Relaxed structures from a DFT study of the etch step (*Ge)(*Si)Si(OH)2 + H2O(g) + H2O(g) → (*Ge)Si(OH)3 + *SiH + H2O(g) (H2O breaking the Si-Si back bond, with a second H2O as the proton's relay; once the site has reacted with 1 H2O) on Si0.5Ge0.5(100)-(2×1), with one H on each dimer atom

They can include metastable forms, forms that only their symmetry keeps from distorting, and reference structures, such as a clean host or a free molecule. Many lattices were held, and may come from another functional. Learned potentials proposed many of the starting structures, and made any amorphous part.

A slab (28 Ge, 30 H, 4 O and 28 Si atoms), relaxed in r2SCAN+rVV10 with the first 32 atoms held:
90
Lattice="11.0667 0 0 0 11.0667 0 0 0 27.5" pbc="T T F"
H 3.598 0.842 6.015
H 9.121 0.841 6.005
H 4.704 1.916 6.021
H 10.257 1.954 6.036
H 0.807 3.582 6.037
H 6.372 3.599 6.017
H 1.93 4.685 6.029
H 7.483 4.721 6.046
H 9.133 6.326 6.044
H 3.584 6.371 6
H 4.724 7.489 6.036
H 10.237 7.505 6.044
H 0.831 9.102 6.049
H 6.342 9.119 6.042
H 1.928 10.234 6.017
H 7.467 10.225 6.018
Ge 2.767 0 6.959
Ge 8.3 0 6.959
Si 0 2.767 6.959
Ge 5.533 2.767 6.959
Ge 2.767 5.533 6.959
Si 8.3 5.533 6.959
Si 0 8.3 6.959
Si 5.533 8.3 6.959
Si 1.383 1.383 8.343
Ge 6.917 1.383 8.343
Si 4.15 4.15 8.343
Ge 9.683 4.15 8.343
Si 1.383 6.917 8.343
Si 6.917 6.917 8.343
Ge 4.15 9.683 8.343
Ge 9.683 9.683 8.343
Si 2.743 2.801 9.675
Si 0.039 5.517 9.705
Ge 5.527 5.54 9.727
Ge 2.753 8.281 9.746
Si 8.265 8.278 9.69
Si 5.543 11.063 9.716
Ge 0 0.045 9.764
Ge 8.335 2.738 9.792
Ge 4.144 1.408 11.034
Ge 9.645 6.87 11.038
Si 1.376 4.131 11.097
Si 6.933 4.167 11.061
Si 1.397 9.704 11.067
Ge 6.9 9.656 11.126
Si 9.718 1.398 11.237
Ge 4.154 6.922 11.236
Ge 5.57 2.826 12.437
Si 8.232 5.504 12.428
Ge 11.051 8.32 12.377
Si 2.77 11.063 12.37
Si 0.07 2.78 12.544
Ge 2.706 5.477 12.608
Si 5.54 8.336 12.625
Ge 8.327 11.016 12.596
Si 1.451 1.296 13.819
Ge 6.844 1.377 13.929
Ge 9.682 4.221 13.861
Si 6.965 6.884 13.857
Ge 1.286 6.984 13.945
Si 9.77 9.609 13.913
Si 4.072 9.773 13.851
Ge 4.202 4.108 13.983
Si 4.976 0.461 15.118
Ge 8.792 7.795 15.146
Ge 2.245 8.89 15.136
Si 0.494 10.603 15.058
Ge 3.239 2.188 15.161
Ge 8.496 2.591 15.233
Si 10.521 6.056 15.162
Si 5.489 5.687 15.254
H 9.541 1.557 15.707
O 4.458 6.817 15.852
H 5.335 0.072 16.516
H 6.803 4.315 16.532
H 0.166 11.006 16.457
H 2.818 2.502 16.615
H 7.97 3.183 16.571
O 6.151 5.025 16.615
H 10.856 5.654 16.559
H 8.362 8.169 16.581
H 2.593 8.624 16.616
H 4.096 6.564 16.752
H 5.252 8.283 16.983
O 5.449 8.576 17.888
H 5.22 9.511 17.904
H 4.794 5.592 18.361
O 4.061 6.222 18.393
H 4.494 7.072 18.601

A slab (28 Ge, 28 H, 3 O and 28 Si atoms), relaxed in r2SCAN+rVV10 with the first 32 atoms held:
87
Lattice="11.0667 0 0 0 11.0667 0 0 0 27.5" pbc="T T F"
H 3.598 0.842 6.015
H 9.121 0.841 6.005
H 4.704 1.916 6.021
H 10.257 1.954 6.036
H 0.807 3.582 6.037
H 6.372 3.599 6.017
H 1.93 4.685 6.029
H 7.483 4.721 6.046
H 9.133 6.326 6.044
H 3.584 6.371 6
H 4.724 7.489 6.036
H 10.237 7.505 6.044
H 0.831 9.102 6.049
H 6.342 9.119 6.042
H 1.928 10.234 6.017
H 7.467 10.225 6.018
Ge 2.767 0 6.959
Ge 8.3 0 6.959
Si 0 2.767 6.959
Ge 5.533 2.767 6.959
Ge 2.767 5.533 6.959
Si 8.3 5.533 6.959
Si 0 8.3 6.959
Si 5.533 8.3 6.959
Si 1.383 1.383 8.343
Ge 6.917 1.383 8.343
Si 4.15 4.15 8.343
Ge 9.683 4.15 8.343
Si 1.383 6.917 8.343
Si 6.917 6.917 8.343
Ge 4.15 9.683 8.343
Ge 9.683 9.683 8.343
Si 5.537 0.011 9.736
Si 2.747 2.8 9.68
Si 0.055 5.511 9.687
Ge 5.528 5.536 9.728
Ge 2.756 8.271 9.744
Si 8.26 8.289 9.686
Ge 11.065 0.044 9.761
Ge 8.324 2.735 9.793
Ge 9.69 6.895 10.987
Ge 4.158 1.451 11.079
Si 1.367 4.121 11.092
Si 6.937 4.175 11.072
Si 1.408 9.704 11.051
Ge 6.886 9.652 11.142
Si 9.705 1.39 11.23
Ge 4.143 6.899 11.239
Si 8.319 5.511 12.349
Ge 11.06 8.332 12.369
Si 2.784 11.044 12.357
Si 0.063 2.756 12.532
Ge 5.58 2.89 12.527
Ge 2.678 5.466 12.613
Si 5.523 8.306 12.632
Ge 8.311 11.028 12.609
Si 1.412 1.234 13.781
Ge 9.697 4.214 13.837
Si 7.056 6.876 13.753
Ge 1.281 6.992 13.942
Si 9.756 9.603 13.905
Si 4.065 9.753 13.856
Ge 6.841 1.388 13.97
Ge 4.107 4.12 14.073
H 6.348 5.854 14.576
Si 4.969 0.43 15.132
Ge 3.182 2.1 15.112
Ge 8.806 7.773 15.119
Si 0.469 10.58 15.057
Si 10.533 6.042 15.153
Ge 2.237 8.884 15.156
Ge 8.369 2.759 15.267
H 9.318 1.874 16.105
Si 4.326 5.333 16.141
O 4.632 6.94 16.075
H 5.549 7.2 16.205
H 7.645 3.652 16.31
H 0.129 11.029 16.439
H 5.3 0.028 16.53
H 8.321 8.141 16.541
H 2.73 2.384 16.572
H 10.845 5.641 16.554
H 2.576 8.596 16.627
O 2.791 5.337 16.707
H 6.103 4.129 16.851
H 2.395 4.472 16.853
O 5.303 4.553 17.188

A slab (28 Ge, 28 H, 3 O and 28 Si atoms), relaxed in r2SCAN+rVV10 with the first 32 atoms held:
87
Lattice="11.0667 0 0 0 11.0667 0 0 0 27.5" pbc="T T F"
H 3.598 0.842 6.015
H 9.121 0.841 6.005
H 4.704 1.916 6.021
H 10.257 1.954 6.036
H 0.807 3.582 6.037
H 6.372 3.599 6.017
H 1.93 4.685 6.029
H 7.483 4.721 6.046
H 9.133 6.326 6.044
H 3.584 6.371 6
H 4.724 7.489 6.036
H 10.237 7.505 6.044
H 0.831 9.102 6.049
H 6.342 9.119 6.042
H 1.928 10.234 6.017
H 7.467 10.225 6.018
Ge 2.767 0 6.959
Ge 8.3 0 6.959
Si 0 2.767 6.959
Ge 5.533 2.767 6.959
Ge 2.767 5.533 6.959
Si 8.3 5.533 6.959
Si 0 8.3 6.959
Si 5.533 8.3 6.959
Si 1.383 1.383 8.343
Ge 6.917 1.383 8.343
Si 4.15 4.15 8.343
Ge 9.683 4.15 8.343
Si 1.383 6.917 8.343
Si 6.917 6.917 8.343
Ge 4.15 9.683 8.343
Ge 9.683 9.683 8.343
Si 5.539 0.009 9.738
Si 2.748 2.799 9.678
Si 0.054 5.511 9.687
Ge 5.53 5.534 9.728
Ge 2.757 8.271 9.743
Si 8.26 8.288 9.686
Ge 11.061 0.047 9.761
Ge 8.322 2.737 9.795
Ge 9.684 6.891 10.988
Si 1.407 9.708 11.046
Ge 4.165 1.457 11.078
Si 1.365 4.116 11.088
Si 6.942 4.181 11.077
Ge 6.891 9.65 11.146
Si 9.701 1.389 11.234
Ge 4.147 6.901 11.238
Si 2.782 11.053 12.348
Si 8.31 5.524 12.364
Ge 11.052 8.339 12.359
Si 0.055 2.763 12.534
Ge 5.592 2.889 12.533
Ge 2.679 5.463 12.601
Si 5.534 8.298 12.636
Ge 8.305 11.031 12.618
Si 1.409 1.238 13.778
Ge 9.682 4.21 13.844
Si 7.04 6.867 13.79
Si 4.083 9.767 13.834
Ge 1.268 6.979 13.917
Si 9.745 9.591 13.909
Ge 6.856 1.402 13.991
Ge 4.095 4.111 14.063
H 6.339 5.82 14.576
Si 0.459 10.584 15.05
Si 4.975 0.435 15.131
Ge 3.179 2.095 15.114
Si 10.53 6.04 15.148
Ge 8.797 7.766 15.136
Ge 2.227 8.893 15.088
Ge 8.407 2.733 15.303
H 9.428 1.777 15.964
Si 4.369 5.31 16.111
O 4.797 6.89 16.144
H 7.728 3.536 16.42
H 4.083 7.489 16.408
H 0.157 11.002 16.449
H 5.284 0.018 16.53
H 10.877 5.645 16.543
H 2.723 2.389 16.572
H 8.35 8.148 16.563
H 2.603 8.583 16.568
O 2.855 5.333 16.759
H 2.418 4.482 16.864
O 5.434 4.422 16.979
H 5.794 4.826 17.775

A slab (28 Ge, 28 H, 3 O and 28 Si atoms), relaxed in r2SCAN+rVV10 with the first 32 atoms held:
87
Lattice="11.0667 0 0 0 11.0667 0 0 0 27.5" pbc="T T F"
H 3.598 0.842 6.015
H 9.121 0.841 6.006
H 4.704 1.916 6.021
H 10.257 1.954 6.036
H 0.807 3.582 6.037
H 6.372 3.599 6.017
H 1.93 4.685 6.029
H 7.483 4.721 6.046
H 9.133 6.326 6.044
H 3.584 6.371 6
H 4.724 7.488 6.036
H 10.237 7.505 6.044
H 0.831 9.102 6.049
H 6.342 9.119 6.042
H 1.928 10.234 6.017
H 7.467 10.225 6.018
Ge 2.767 0 6.959
Ge 8.3 0 6.959
Si 0 2.767 6.959
Ge 5.533 2.767 6.959
Ge 2.767 5.533 6.959
Si 8.3 5.533 6.959
Si 0 8.3 6.959
Si 5.533 8.3 6.959
Si 1.383 1.383 8.343
Ge 6.917 1.383 8.343
Si 4.15 4.15 8.343
Ge 9.683 4.15 8.343
Si 1.383 6.917 8.343
Si 6.917 6.917 8.343
Ge 4.15 9.683 8.343
Ge 9.683 9.683 8.343
Si 5.538 0.008 9.739
Si 2.747 2.8 9.678
Si 0.054 5.512 9.685
Ge 5.53 5.534 9.728
Ge 2.756 8.271 9.745
Si 8.26 8.29 9.687
Ge 11.062 0.046 9.761
Ge 8.322 2.736 9.796
Ge 9.688 6.896 10.986
Ge 4.16 1.453 11.076
Si 1.365 4.12 11.087
Si 6.941 4.181 11.078
Ge 6.886 9.646 11.15
Si 1.407 9.707 11.051
Si 9.702 1.389 11.234
Ge 4.147 6.9 11.24
Si 8.31 5.53 12.357
Ge 11.054 8.337 12.366
Si 2.781 11.053 12.354
Si 0.06 2.761 12.532
Ge 5.58 2.89 12.528
Ge 2.676 5.466 12.604
Si 5.529 8.294 12.645
Ge 8.307 11.027 12.617
Si 1.41 1.24 13.783
Ge 9.694 4.223 13.831
Si 7.045 6.865 13.794
Si 4.075 9.763 13.842
Ge 1.272 6.983 13.93
Si 9.744 9.59 13.912
Ge 6.84 1.393 13.98
Ge 4.092 4.112 14.065
H 6.366 5.798 14.577
Si 4.965 0.433 15.136
Ge 3.176 2.101 15.124
Ge 8.798 7.766 15.143
Ge 2.222 8.899 15.108
Si 0.453 10.589 15.053
Si 10.532 6.042 15.156
Ge 8.396 2.746 15.266
O 4.728 6.922 15.94
H 9.374 1.829 16.035
Si 4.371 5.331 16.105
H 7.721 3.6 16.37
H 0.14 11.018 16.448
H 5.29 0.018 16.532
H 10.868 5.631 16.549
H 4.167 7.501 16.474
H 2.726 2.386 16.583
H 8.346 8.148 16.568
H 2.585 8.605 16.591
H 6.213 4.234 16.83
O 2.874 5.349 16.779
H 2.543 4.509 17.112
O 5.345 4.528 17.136

A slab (28 Ge, 30 H, 4 O and 28 Si atoms), relaxed in r2SCAN+rVV10 with the first 32 atoms held:
90
Lattice="11.0667 0 0 0 11.0667 0 0 0 27.5" pbc="T T F"
H 3.598 0.842 6.015
H 9.121 0.841 6.005
H 4.704 1.916 6.021
H 10.257 1.954 6.036
H 0.807 3.582 6.037
H 6.372 3.599 6.017
H 1.93 4.685 6.029
H 7.483 4.721 6.046
H 9.133 6.326 6.044
H 3.584 6.371 6
H 4.724 7.489 6.036
H 10.237 7.505 6.044
H 0.831 9.102 6.049
H 6.342 9.119 6.042
H 1.928 10.234 6.017
H 7.467 10.225 6.018
Ge 2.767 0 6.959
Ge 8.3 0 6.959
Si 0 2.767 6.959
Ge 5.533 2.767 6.959
Ge 2.767 5.533 6.959
Si 8.3 5.533 6.959
Si 0 8.3 6.959
Si 5.533 8.3 6.959
Si 1.383 1.383 8.343
Ge 6.917 1.383 8.343
Si 4.15 4.15 8.343
Ge 9.683 4.15 8.343
Si 1.383 6.917 8.343
Si 6.917 6.917 8.343
Ge 4.15 9.683 8.343
Ge 9.683 9.683 8.343
Si 2.741 2.802 9.674
Si 0.038 5.518 9.705
Ge 5.526 5.541 9.727
Ge 2.753 8.281 9.745
Si 8.265 8.278 9.69
Si 5.542 11.062 9.716
Ge 11.066 0.046 9.765
Ge 8.335 2.739 9.79
Ge 4.142 1.409 11.032
Ge 9.645 6.871 11.039
Si 1.373 4.132 11.094
Si 6.934 4.168 11.06
Si 1.397 9.704 11.066
Ge 6.898 9.654 11.126
Si 9.715 1.398 11.236
Ge 4.153 6.924 11.237
Ge 5.572 2.825 12.432
Si 8.231 5.504 12.429
Ge 11.051 8.322 12.377
Si 2.77 11.063 12.369
Si 0.067 2.781 12.541
Ge 2.702 5.48 12.603
Si 5.538 8.336 12.629
Ge 8.324 11.016 12.595
Si 1.447 1.297 13.813
Ge 6.844 1.38 13.928
Ge 9.684 4.222 13.861
Si 6.962 6.88 13.86
Ge 1.286 6.985 13.946
Si 9.77 9.611 13.912
Si 4.07 9.775 13.853
Ge 4.202 4.112 13.972
Si 4.974 0.468 15.115
Ge 3.237 2.194 15.147
Ge 8.792 7.796 15.143
Ge 2.245 8.89 15.14
Si 0.495 10.604 15.057
Ge 8.494 2.596 15.232
Si 10.522 6.058 15.165
Si 5.479 5.685 15.259
H 9.533 1.559 15.714
O 4.449 6.823 15.839
H 5.329 0.091 16.519
H 6.786 4.321 16.54
H 0.164 11.007 16.456
H 2.808 2.51 16.599
H 7.967 3.192 16.566
O 6.13 5.027 16.621
H 10.854 5.654 16.562
H 8.362 8.172 16.577
H 2.584 8.626 16.621
H 4.046 6.598 16.729
H 5.271 8.279 16.92
O 5.459 8.583 17.824
H 5.328 9.537 17.799
O 3.794 6.453 18.367
H 4.329 7.257 18.524
H 4.375 5.724 18.613

A slab (28 Ge, 30 H, 4 O and 28 Si atoms), relaxed in r2SCAN+rVV10 with the first 32 atoms held:
90
Lattice="11.0667 0 0 0 11.0667 0 0 0 27.5" pbc="T T F"
H 3.598 0.842 6.015
H 9.121 0.841 6.005
H 4.704 1.916 6.021
H 10.257 1.954 6.036
H 0.807 3.582 6.037
H 6.372 3.599 6.017
H 1.93 4.685 6.029
H 7.483 4.721 6.046
H 9.133 6.326 6.044
H 3.584 6.371 6
H 4.724 7.489 6.036
H 10.237 7.505 6.044
H 0.831 9.102 6.049
H 6.342 9.119 6.042
H 1.928 10.234 6.017
H 7.467 10.225 6.018
Ge 2.767 0 6.959
Ge 8.3 0 6.959
Si 0 2.767 6.959
Ge 5.533 2.767 6.959
Ge 2.767 5.533 6.959
Si 8.3 5.533 6.959
Si 0 8.3 6.959
Si 5.533 8.3 6.959
Si 1.383 1.383 8.343
Ge 6.917 1.383 8.343
Si 4.15 4.15 8.343
Ge 9.683 4.15 8.343
Si 1.383 6.917 8.343
Si 6.917 6.917 8.343
Ge 4.15 9.683 8.343
Ge 9.683 9.683 8.343
Si 5.538 0.01 9.738
Si 2.747 2.801 9.678
Si 0.055 5.511 9.684
Ge 5.529 5.534 9.728
Ge 2.756 8.27 9.745
Si 8.258 8.291 9.685
Ge 11.062 0.045 9.761
Ge 8.322 2.735 9.795
Ge 9.688 6.895 10.982
Si 1.406 9.706 11.05
Ge 4.16 1.455 11.077
Si 1.365 4.12 11.087
Si 6.939 4.178 11.077
Ge 6.883 9.646 11.146
Si 9.702 1.387 11.233
Ge 4.145 6.898 11.24
Si 8.315 5.524 12.351
Ge 11.051 8.336 12.364
Si 2.781 11.051 12.351
Si 0.062 2.758 12.53
Ge 5.576 2.894 12.531
Ge 2.676 5.464 12.606
Si 5.529 8.292 12.642
Ge 8.304 11.026 12.613
Si 1.411 1.238 13.781
Ge 9.698 4.219 13.83
Si 7.045 6.859 13.783
Si 4.073 9.759 13.838
Ge 1.268 6.982 13.927
Si 9.738 9.586 13.909
Ge 6.836 1.391 13.975
Ge 4.085 4.109 14.076
H 6.365 5.782 14.553
Si 0.448 10.588 15.046
Si 4.962 0.43 15.13
Ge 3.173 2.097 15.128
Ge 8.796 7.756 15.138
Ge 2.216 8.899 15.101
Si 10.534 6.037 15.159
Ge 8.394 2.743 15.26
O 4.738 6.959 15.866
H 9.364 1.828 16.04
Si 4.37 5.375 16.092
H 7.717 3.599 16.364
H 4.188 7.544 16.407
H 0.134 11.011 16.442
H 5.293 0.014 16.526
H 2.719 2.375 16.581
H 10.87 5.634 16.553
H 8.339 8.136 16.562
H 2.583 8.606 16.583
H 6.281 4.362 16.804
O 2.916 5.347 16.822
O 5.405 4.613 17.127
H 2.84 4.732 17.583
H 4.342 3.801 18.59
H 3.241 2.795 18.955
O 3.45 3.734 18.969

A slab (28 Ge, 30 H, 4 O and 28 Si atoms), relaxed in r2SCAN+rVV10 with the first 32 atoms held:
90
Lattice="11.0667 0 0 0 11.0667 0 0 0 27.5" pbc="T T F"
H 3.598 0.842 6.015
H 9.121 0.841 6.005
H 4.704 1.916 6.021
H 10.257 1.954 6.036
H 0.807 3.582 6.037
H 6.372 3.599 6.017
H 1.93 4.685 6.029
H 7.483 4.721 6.046
H 9.133 6.326 6.044
H 3.584 6.371 6
H 4.724 7.489 6.036
H 10.237 7.505 6.044
H 0.831 9.102 6.049
H 6.342 9.119 6.042
H 1.928 10.234 6.017
H 7.467 10.225 6.018
Ge 2.767 0 6.959
Ge 8.3 0 6.959
Si 0 2.767 6.959
Ge 5.533 2.767 6.959
Ge 2.767 5.533 6.959
Si 8.3 5.533 6.959
Si 0 8.3 6.959
Si 5.533 8.3 6.959
Si 1.383 1.383 8.343
Ge 6.917 1.383 8.343
Si 4.15 4.15 8.343
Ge 9.683 4.15 8.343
Si 1.383 6.917 8.343
Si 6.917 6.917 8.343
Ge 4.15 9.683 8.343
Ge 9.683 9.683 8.343
Si 5.537 0.013 9.737
Si 2.746 2.8 9.681
Si 0.056 5.51 9.687
Ge 5.529 5.533 9.727
Ge 2.756 8.269 9.742
Si 8.259 8.291 9.685
Ge 11.062 0.047 9.761
Ge 8.322 2.736 9.796
Ge 9.687 6.895 10.982
Si 1.405 9.704 11.045
Ge 4.161 1.455 11.081
Si 1.364 4.117 11.094
Si 6.938 4.178 11.078
Ge 6.895 9.661 11.142
Si 9.706 1.392 11.234
Ge 4.143 6.896 11.236
Si 2.775 11.049 12.348
Si 8.313 5.525 12.352
Ge 11.055 8.333 12.362
Si 0.059 2.758 12.542
Ge 5.583 2.891 12.536
Ge 2.68 5.46 12.612
Si 5.533 8.306 12.617
Ge 8.317 11.033 12.62
Si 1.417 1.236 13.785
Ge 9.689 4.223 13.842
Si 7.043 6.876 13.765
Si 4.079 9.764 13.831
Ge 1.265 6.976 13.927
Si 9.749 9.585 13.91
Ge 6.843 1.39 13.981
Ge 4.089 4.099 14.081
H 6.3 5.849 14.537
Si 0.462 10.582 15.05
Si 4.964 0.432 15.13
Ge 3.169 2.091 15.145
Ge 8.789 7.765 15.133
Ge 2.228 8.883 15.107
Si 10.525 6.045 15.163
Ge 8.326 2.807 15.28
H 4.514 7.468 15.843
H 9.247 1.962 16.187
H 7.543 3.738 16.244
Si 4.278 5.249 16.182
O 4.917 6.761 16.362
H 0.152 11.005 16.446
H 5.302 0.002 16.518
H 2.726 2.363 16.594
O 2.69 5.272 16.552
H 10.849 5.65 16.561
H 8.331 8.155 16.554
H 2.62 8.563 16.573
H 6.005 4.166 17.144
O 5.068 4.339 17.293
H 2.542 5.684 17.427
H 3.979 6.98 18.515
O 3.323 6.453 18.991
H 3.83 5.704 19.324

A slab (28 Ge, 30 H, 4 O and 28 Si atoms), relaxed in r2SCAN+rVV10 with the first 32 atoms held:
90
Lattice="11.0667 0 0 0 11.0667 0 0 0 27.5" pbc="T T F"
H 3.598 0.842 6.015
H 9.121 0.841 6.005
H 4.704 1.916 6.021
H 10.257 1.954 6.036
H 0.807 3.582 6.037
H 6.372 3.599 6.016
H 1.93 4.685 6.029
H 7.483 4.721 6.046
H 9.133 6.326 6.044
H 3.584 6.371 6
H 4.724 7.489 6.036
H 10.237 7.505 6.044
H 0.831 9.102 6.049
H 6.342 9.119 6.042
H 1.928 10.234 6.016
H 7.467 10.225 6.018
Ge 2.767 0 6.959
Ge 8.3 0 6.959
Si 0 2.767 6.959
Ge 5.533 2.767 6.959
Ge 2.767 5.533 6.959
Si 8.3 5.533 6.959
Si 0 8.3 6.959
Si 5.533 8.3 6.959
Si 1.383 1.383 8.343
Ge 6.917 1.383 8.343
Si 4.15 4.15 8.343
Ge 9.683 4.15 8.343
Si 1.383 6.917 8.343
Si 6.917 6.917 8.343
Ge 4.15 9.683 8.343
Ge 9.683 9.683 8.343
Si 2.737 2.804 9.676
Si 0.042 5.516 9.701
Ge 5.531 5.535 9.727
Ge 2.758 8.274 9.745
Si 8.262 8.287 9.689
Si 5.543 11.062 9.715
Ge 11.064 0.047 9.763
Ge 8.33 2.743 9.796
Ge 4.144 1.411 11.025
Ge 9.656 6.883 11.019
Si 1.368 4.131 11.105
Si 6.931 4.171 11.076
Si 1.4 9.701 11.054
Ge 6.904 9.669 11.137
Si 9.715 1.4 11.238
Ge 4.162 6.914 11.239
Ge 5.563 2.815 12.442
Si 8.253 5.526 12.409
Ge 11.06 8.323 12.371
Si 2.77 11.057 12.352
Si 0.059 2.773 12.558
Ge 2.699 5.481 12.612
Si 5.545 8.337 12.623
Ge 8.331 11.036 12.618
Si 1.443 1.269 13.807
Si 7.031 6.944 13.836
Si 4.083 9.781 13.831
Ge 9.666 4.223 13.859
Ge 1.286 6.98 13.943
Si 9.787 9.616 13.911
Ge 6.839 1.392 13.95
Ge 4.093 4.01 13.963
H 6.245 6.1 14.768
H 4.951 4.857 14.916
Si 4.983 0.436 15.135
Ge 8.825 7.82 15.146
Ge 2.254 8.889 15.111
Si 0.495 10.601 15.061
Ge 3.205 2.116 15.18
Si 10.521 6.059 15.152
Ge 8.243 2.855 15.286
H 7.38 3.813 16.146
H 9.103 2.038 16.274
H 0.17 11.012 16.457
H 5.339 11.063 16.516
H 2.761 2.449 16.618
O 2.744 5.507 16.613
H 10.848 5.651 16.553
H 8.389 8.188 16.579
H 2.641 8.591 16.584
H 4.447 7.701 16.832
H 1.932 5.157 16.989
H 5.695 4.298 17.093
O 4.924 6.903 17.086
Si 4.009 5.672 17.638
O 4.988 4.377 17.742
O 3.336 5.89 19.105
H 3.912 5.805 19.867

A slab (28 Ge, 30 H, 4 O and 28 Si atoms), relaxed in r2SCAN+rVV10 with the first 32 atoms held:
90
Lattice="11.0667 0 0 0 11.0667 0 0 0 27.5" pbc="T T F"
H 3.598 0.842 6.015
H 9.121 0.841 6.005
H 4.704 1.916 6.021
H 10.257 1.954 6.036
H 0.807 3.582 6.037
H 6.372 3.599 6.017
H 1.93 4.685 6.029
H 7.483 4.721 6.046
H 9.133 6.326 6.044
H 3.584 6.371 6
H 4.724 7.489 6.036
H 10.237 7.505 6.044
H 0.831 9.102 6.049
H 6.342 9.119 6.042
H 1.928 10.234 6.017
H 7.467 10.225 6.018
Ge 2.767 0 6.959
Ge 8.3 0 6.959
Si 0 2.767 6.959
Ge 5.533 2.767 6.959
Ge 2.767 5.533 6.959
Si 8.3 5.533 6.959
Si 0 8.3 6.959
Si 5.533 8.3 6.959
Si 1.383 1.383 8.343
Ge 6.917 1.383 8.343
Si 4.15 4.15 8.343
Ge 9.683 4.15 8.343
Si 1.383 6.917 8.343
Si 6.917 6.917 8.343
Ge 4.15 9.683 8.343
Ge 9.683 9.683 8.343
Si 2.744 2.8 9.675
Si 0.036 5.517 9.704
Ge 5.53 5.537 9.728
Ge 2.755 8.28 9.743
Si 8.265 8.277 9.691
Si 5.544 11.06 9.714
Ge 11.064 0.049 9.764
Ge 8.335 2.741 9.794
Ge 4.149 1.407 11.033
Ge 9.638 6.864 11.041
Si 1.367 4.125 11.091
Si 6.936 4.169 11.071
Si 1.401 9.707 11.059
Ge 6.902 9.658 11.125
Si 9.716 1.401 11.24
Ge 4.157 6.923 11.232
Ge 5.584 2.811 12.441
Si 8.231 5.504 12.45
Ge 11.052 8.324 12.361
Si 2.77 11.065 12.365
Si 0.062 2.786 12.553
Ge 2.697 5.477 12.587
Si 5.543 8.337 12.622
Ge 8.315 11.029 12.599
Si 1.449 1.294 13.816
Si 4.08 9.779 13.84
Ge 9.666 4.206 13.889
Si 6.949 6.887 13.872
Ge 1.277 6.98 13.927
Si 9.771 9.612 13.892
Ge 6.861 1.393 13.966
Ge 4.175 4.089 13.951
Si 4.986 0.452 15.125
Ge 8.801 7.802 15.132
Ge 2.245 8.895 15.109
Si 0.49 10.6 15.051
Ge 3.242 2.174 15.161
Si 5.521 5.584 15.223
Si 10.519 6.055 15.16
Ge 8.546 2.55 15.287
H 9.636 1.463 15.474
O 4.533 6.737 15.936
H 3.687 6.431 16.286
O 6.277 4.693 16.351
H 5.318 0.031 16.523
H 0.179 10.979 16.46
H 2.816 2.509 16.609
H 10.871 5.681 16.561
H 8.419 8.227 16.564
H 2.604 8.597 16.587
H 8.158 3.018 16.694
H 6.786 5.177 17.056
H 5.289 7.881 17.136
H 6.095 9.141 17.522
O 5.835 8.272 17.846
O 7.511 6.16 18.203
H 6.993 6.998 18.162
H 7.405 5.833 19.101

A slab (28 Ge, 30 H, 4 O and 28 Si atoms), relaxed in r2SCAN+rVV10 with the first 32 atoms held:
90
Lattice="11.0667 0 0 0 11.0667 0 0 0 27.5" pbc="T T F"
H 3.598 0.842 6.015
H 9.121 0.841 6.005
H 4.704 1.916 6.021
H 10.257 1.954 6.036
H 0.807 3.582 6.037
H 6.372 3.599 6.017
H 1.93 4.685 6.029
H 7.483 4.721 6.046
H 9.133 6.326 6.044
H 3.584 6.371 6
H 4.724 7.489 6.036
H 10.237 7.505 6.044
H 0.831 9.102 6.049
H 6.342 9.119 6.042
H 1.928 10.234 6.017
H 7.467 10.225 6.018
Ge 2.767 0 6.959
Ge 8.3 0 6.959
Si 0 2.767 6.959
Ge 5.533 2.767 6.959
Ge 2.767 5.533 6.959
Si 8.3 5.533 6.959
Si 0 8.3 6.959
Si 5.533 8.3 6.959
Si 1.383 1.383 8.343
Ge 6.917 1.383 8.343
Si 4.15 4.15 8.343
Ge 9.683 4.15 8.343
Si 1.383 6.917 8.343
Si 6.917 6.917 8.343
Ge 4.15 9.683 8.343
Ge 9.683 9.683 8.343
Si 2.745 2.8 9.675
Si 0.038 5.516 9.705
Ge 5.532 5.535 9.728
Ge 2.754 8.28 9.742
Si 8.267 8.276 9.689
Si 5.543 11.063 9.716
Ge 11.061 0.051 9.764
Ge 8.334 2.741 9.795
Ge 4.154 1.415 11.037
Ge 9.638 6.861 11.04
Si 1.367 4.122 11.092
Si 6.937 4.169 11.075
Si 1.399 9.708 11.055
Ge 6.906 9.66 11.122
Si 9.716 1.403 11.243
Ge 4.156 6.923 11.229
Si 2.768 0.003 12.357
Ge 11.047 8.326 12.357
Ge 5.582 2.823 12.457
Si 8.23 5.505 12.452
Si 0.061 2.788 12.557
Ge 2.697 5.477 12.586
Si 5.545 8.336 12.613
Ge 8.313 11.031 12.602
Si 1.456 1.297 13.816
Si 4.087 9.789 13.823
Ge 9.665 4.209 13.898
Si 6.939 6.883 13.87
Ge 1.266 6.973 13.919
Si 9.767 9.61 13.895
Ge 6.859 1.395 13.974
Ge 4.171 4.107 13.969
Si 4.983 0.453 15.13
Ge 8.79 7.801 15.13
Ge 2.242 8.898 15.082
Si 0.488 10.605 15.05
Ge 3.243 2.179 15.165
Si 10.515 6.059 15.171
Ge 8.577 2.518 15.281
Si 5.564 5.553 15.259
H 9.677 1.421 15.358
H 3.909 7.02 15.893
O 6.433 4.593 16.231
O 4.668 6.547 16.257
H 5.311 0.014 16.521
H 2.645 8.565 16.547
H 0.199 10.964 16.468
H 2.806 2.498 16.612
H 10.877 5.692 16.569
H 8.394 8.223 16.563
H 8.275 2.897 16.735
H 7.038 4.99 16.917
H 5.494 7.409 17.628
H 6.386 8.605 18.016
O 7.935 5.759 18.071
H 7.351 6.53 18.277
O 6.108 7.734 18.317
H 7.999 5.252 18.886
